Simulation summary

When As2C2Ti3V (P3m1) is calculated with PET-OMAD-S (machine-learned potential), the Hill-averaged shear modulus G_H is 101.6 GPa, the VRH-averaged elastic modulus E is 255.3 GPa, the C11 is 269.2 GPa, the C12 is 112.0 GPa, the C13 is 133.3 GPa and the C33 is 279.4 GPa.
We ran PET-MAD-S 1.6+D3(BJ) (machine-learned potential) on CsI6InRb2 (R3) and found that its Hill-averaged shear modulus G_H is 3.89 GPa, its VRH-averaged elastic modulus E is 10.44 GPa, its C11 is 20.97 GPa, its C12 is 11.51 GPa, its C13 is 8.48 GPa and its C33 is 10.51 GPa.
When Sn5S4Te (R-3m) is calculated with PET-OMat-S (machine-learned potential), the Hill-averaged shear modulus G_H is 23.55 GPa, the VRH-averaged elastic modulus E is 61.43 GPa, the C11 is 83.54 GPa, the C12 is 32.16 GPa, the C13 is 43.37 GPa and the C33 is 66.25 GPa.
When Al2As4In3N (Imm2) is calculated with SevenNet-l3i5 (machine-learned potential), the Hill-averaged shear modulus G_H is 25.94 GPa, the VRH-averaged elastic modulus E is 67.63 GPa, the Poisson's ratio (Voigt–Reuss–Hill average) is 0.304, the v_L (polycrystal) is 4.309 km/s, the v_t (polycrystal) is 2.288 km/s and the elastic Debye temperature θ_D is 264.4 K.
When CaPtSi2 (P6_3/mmc) is calculated with MACE-MPA-0 (machine-learned potential), the Hill-averaged shear modulus G_H is 33.25 GPa, the VRH-averaged elastic modulus E is 86.66 GPa, the C11 is 185.2 GPa, the C12 is 137.9 GPa, the C13 is 23.62 GPa and the C33 is 67.52 GPa.
When NbTi2AlB (P4/mmm) is calculated with PET-MAD-S 1.6 (machine-learned potential), the Hill-averaged shear modulus G_H is 83.77 GPa, the VRH-averaged elastic modulus E is 211.2 GPa, the C11 is 297.3 GPa, the C12 is 65.45 GPa, the C13 is 62.88 GPa and the C33 is 347.5 GPa.
We ran DFT-r2SCAN on CuFeN (P4/nmm) (remark: doubtful) and found that its Hill-averaged shear modulus G_H is 65.30 GPa, its VRH-averaged elastic modulus E is 172.7 GPa, its C11 is 310.8 GPa, its C12 is 126.7 GPa, its C13 is 116.2 GPa and its C33 is 178.6 GPa.
We ran PET-OMat-S (machine-learned potential) on MgCdZn2Se4 (Pmm2) and found that its Hill-averaged shear modulus G_H is 20.45 GPa, its VRH-averaged elastic modulus E is 53.90 GPa, its Poisson's ratio (Voigt–Reuss–Hill average) is 0.318, its v_L (polycrystal) is 4.051 km/s, its v_t (polycrystal) is 2.092 km/s and its elastic Debye temperature θ_D is 235.7 K.